Calculated properties

Crystal, Symmetry, System, Method, Remark, Highest-frequency Γ mode without LO–TO splitting [cm^-1]
thortveitite-type Sc2Si2O7, -, "+2.4% equibiaxial strain in (001), other strain components zero", DFT (r2SCAN), without LO-TO splitting, 1111
InGa2Al3As6, P3m1, "+4.5% equibiaxial strain in (0001), other strain components zero", hybrid DFT (HSE06), without LO-TO splitting, 361
Sc2YAl2N5, R3m, "biaxial ε∥ = +3%, (0001) plane", HISS, without LO-TO splitting, 730
ZrAl3-type Pd3In, I4/mmm, -1% uniaxial strain along [001], PET-OMat-S (machine-learned potential), without LO-TO splitting, 194